h-BN, B_N-V_N associate, at the measured lattice, charge 0, spin 1/2, about Cs symmetry, nucleus: B with 2 N at 1.44 to 1.47 Å and 1 B at 1.63 Å, 1.63 Å from the atom with the most spin | PBEsol on HSE06 geometries | isotropic ¹¹B hyperfine coupling constant: -9.92 MHz | b(¹¹B) (A∥ = a + 2b): 3.20 MHz | ¹¹B quadrupolar coupling constant CQ: 4.14 MHz | Voronoi atomic spin population ρ: 0.059 electrons